First-principles data

We ran r²SCAN on a zinc substitutional on copper (Zn_Cu) in cuprite red copper oxide (charge -1) (remark: such values missed their lab check, which had only other elements) and found that its initial-state Cu 2p core-level shift ΔE_B with respect to the perfect crystal for the atom at 3.8 Å from the defect centre is -0.61 eV.